Calculated properties

Within r²SCAN + harmonic transition-state theory, a threefold-coordinated Ge atom with one dangling bond and three Ge neighbours, near the interface between GeO$_{2}$ and Ge(110) (0.9 Å into the Ge from interface 1, total charge 0, reaction: Ge• + H2 → Ge-H + H) (remark: one path at one site in one model; the released atom ends up bonded, not free; may include a change elsewhere in the stack; only H's modes are counted; no tunnelling; not checked against measurements) is found to have a k$_{f}$,H/k$_{f}$,D at 125 °C of 4.2, a k$_{f}$,H/k$_{f}$,D at 400 °C of 2.8, a KIE (k$_{H}$/k$_{D}$) of the reverse reaction at 125 °C of 3.2 and a KIE (k$_{H}$/k$_{D}$) of the reverse reaction at 400 °C of 2.1.

Within r²SCAN + harmonic transition-state theory, an oxygen vacancy (V_O) in the vicinity of the β-Ga$_{2}$O$_{3}$($\bar{2}$01)/amorphous SiO$_{2}$ interface (0.4 Å into the amorphous SiO2 from interface 1, total charge +2, reaction: H in the O vacancy + H on a nearby anion → the vacancy + H2) (remark: one path at one site in one model; an end point may not be fully relaxed; more than one step, with one saddle converged; the reactants have a lower arrangement; only H's modes are counted; no tunnelling; not checked against measurements) is found to have a k$_{f}$,H/k$_{f}$,D at 125 °C of 3.3 and a k$_{f}$,H/k$_{f}$,D at 400 °C of 2.2.

a regular Al-O bond near the interface of amorphous Al2O3 on amorphous SiO2 (0.1 Å into the amorphous Al2O3 from interface 2, total charge 0, reaction: Al-O + H2 → Al-H + H-O) was studied in r²SCAN + harmonic transition-state theory (remark: one path at one site in one model; the bonds that change differ from those named; more than one step, with one saddle converged; only H's modes are counted, with one too many at the saddle; no tunnelling; not checked against measurements), where its k$_{f}$,H/k$_{f}$,D at 125 °C equals 0.7, its k$_{f}$,H/k$_{f}$,D at 400 °C equals 1.0, its KIE (k$_{H}$/k$_{D}$) of the reverse reaction at 125 °C equals 1.2 and its KIE (k$_{H}$/k$_{D}$) of the reverse reaction at 400 °C equals 1.1.

vacant O site near the junction of HfSiO$_{4}$ with the (001) surface of Si (2.7 Å into the amorphous HfSiO4 from interface 1, the upper (001) face of Si against HfSiO4, total charge 0, reaction: the O vacancy + H2 → 2 H on its cations) was studied in r²SCAN + harmonic transition-state theory (remark: one path at one site in one model; only H's modes are counted; no tunnelling; not checked against measurements), where its k$_{f}$,H/k$_{f}$,D at 125 °C equals 2.5 and its k$_{f}$,H/k$_{f}$,D at 400 °C equals 2.1.

a pristine Si-O bond near the interface of a monoclinic HfO$_{2}$(001) layer on amorphous SiO$_{2}$ (0.6 Å into the amorphous SiO2 from interface 1, total charge 0, reaction: Si-O + HF → Si-F + H-O) was studied in r²SCAN + harmonic transition-state theory (remark: one path at one site in one model; the bonds that change differ from those named; an end point may not be fully relaxed; only H's modes are counted, with one too many at the saddle; no tunnelling; not checked against measurements), where its k$_{f}$,H/k$_{f}$,D at 125 °C equals 1.5 and its k$_{f}$,H/k$_{f}$,D at 400 °C equals 1.3.

an As dangling-bond defect (Ga2In back-bonded) in the near-interface region of the Al$_{2}$O$_{3}$/In$_{0.5}$Ga$_{0.5}$As(110) stack (1.1 Å into the In0.5Ga0.5As from interface 2, the lower (110) face of In0.5Ga0.5As against Al2O3, total charge -1, reaction: As-H + H in a bond of the channel → bare As + H2) was studied in r²SCAN + harmonic transition-state theory (remark: one path at one site in one model; the reactants have a lower arrangement; only H's modes are counted, with one too many at the saddle; no tunnelling; not checked against measurements), where its k$_{f}$,H/k$_{f}$,D at 125 °C equals 1.7 and its k$_{f}$,H/k$_{f}$,D at 400 °C equals 1.3.

a Si dangling bond back-bonded to three C atoms near the SiO$_{2}$/4H-SiC(11$\bar{2}$0) interface (0.8 Å into the 4H-SiC from interface 1, total charge 0, reaction: Si-H + H′2 → Si-H′ + HH′) was studied in r²SCAN + harmonic transition-state theory (remark: one path at one site in one model; an end point may not be fully relaxed; only H's modes are counted; no tunnelling; the same calculation in HSE06 missed its lab check), where its k$_{f}$,H/k$_{f}$,D at 125 °C equals 1.8 and its k$_{f}$,H/k$_{f}$,D at 400 °C equals 1.9.

three-coordinated Si defect (2 × Si, 1 × O neighbors) near the interface of Si(001) with Al$_{2}$O$_{3}$ (0.6 Å into the Si from interface 2, the lower (001) face of Si against Al2O3, total charge 0, reaction: Si-H → bare Si + H on a nearby anion) was studied in r²SCAN + harmonic transition-state theory (remark: one path at one site in one model; only H's modes are counted; no tunnelling; the same calculation in HSE06 missed its lab check), where its k$_{f}$,H/k$_{f}$,D at 125 °C equals 2.2, its k$_{f}$,H/k$_{f}$,D at 400 °C equals 1.7, its KIE (k$_{H}$/k$_{D}$) of the reverse reaction at 125 °C equals 4.4 and its KIE (k$_{H}$/k$_{D}$) of the reverse reaction at 400 °C equals 2.5.

an O vacancy near the interface of HfO2 on Si(001) (6.5 Å into the amorphous HfO2 from interface 1, the upper (001) face of Si against HfO2, total charge +1, reaction: H in the O vacancy → the vacancy + H on a nearby anion) was studied in r²SCAN + harmonic transition-state theory (remark: one path at one site in one model; only H's modes are counted; no tunnelling; not checked against measurements), where its k$_{f}$,H/k$_{f}$,D at 125 °C equals 1.7 and its k$_{f}$,H/k$_{f}$,D at 400 °C equals 1.5.

Within r²SCAN + harmonic transition-state theory, three-coordinated Si defect (2 × Si, 1 × O neighbors) near the interface of Si(001) with SiO$_{2}$ (1.2 Å into the Si from interface 1, total charge 0, reaction: Si-H + NH3 → Si-NH2 + H2) (remark: one path at one site in one model; only H's modes are counted; no tunnelling; not checked against measurements) is found to have a k$_{f}$,H/k$_{f}$,D at 125 °C of 4.8, a k$_{f}$,H/k$_{f}$,D at 400 °C of 2.7, a KIE (k$_{H}$/k$_{D}$) of the reverse reaction at 125 °C of 2.2 and a KIE (k$_{H}$/k$_{D}$) of the reverse reaction at 400 °C of 2.1.

a host oxygen atom close to the Si$_{4}$O$_{5}$N$_{2}$/Si(001) interface (0.6 Å into the Si from interface 2, total charge +1, reaction: H in a bond of the channel → H on the interface's O) was studied in r²SCAN + harmonic transition-state theory (remark: one path at one site in one model; an end point may not be fully relaxed; the reactants have a lower arrangement; only H's modes are counted; no tunnelling; not checked against measurements), where its k$_{f}$,H/k$_{f}$,D at 125 °C equals 2.4 and its k$_{f}$,H/k$_{f}$,D at 400 °C equals 1.8.

Within r²SCAN + harmonic transition-state theory, a regular O atom near the interface of SiO2 on Si0.75Ge0.25(001) strained to Si (0.5 Å into the amorphous SiO2 from interface 1, total charge +1, reaction: H in a bond of the channel → H on the interface's O) (remark: one path at one site in one model; the reactants have a lower arrangement; only H's modes are counted; no tunnelling; not checked against measurements) is found to have a k$_{f}$,H/k$_{f}$,D at 125 °C of 2.1 and a k$_{f}$,H/k$_{f}$,D at 400 °C of 1.7.

Within r²SCAN+rVV10 + harmonic transition-state theory, a two-Hf-backed O dangling-bond trap near the amorphous HfO$_{2}$/single-layer MoS$_{2}$ interface (1.2 Å into the amorphous HfO2 from interface 1, total charge 0, reaction: O-H + H′2 → O-H′ + HH′) (remark: one path at one site in one model; only H's modes are counted; no tunnelling; not checked against measurements) is found to have a k$_{f}$,H/k$_{f}$,D at 125 °C of 4.7, a k$_{f}$,H/k$_{f}$,D at 400 °C of 3.3, a KIE (k$_{H}$/k$_{D}$) of the reverse reaction at 125 °C of 4.7 and a KIE (k$_{H}$/k$_{D}$) of the reverse reaction at 400 °C of 3.3.

an O vacancy near the interface of orthorhombic Hf0.5Zr0.5O2(100) on amorphous Al2O3 (0.8 Å into the orthorhombic Hf0.5Zr0.5O2 from interface 1, total charge +1, reaction: H in the O vacancy → the vacancy + H on a nearby anion) was studied in r²SCAN + harmonic transition-state theory (remark: one path at one site in one model; a higher saddle may be missing; only H's modes are counted; no tunnelling; not checked against measurements), where its k$_{f}$,H/k$_{f}$,D at 125 °C equals 0.6 and its k$_{f}$,H/k$_{f}$,D at 400 °C equals 0.9.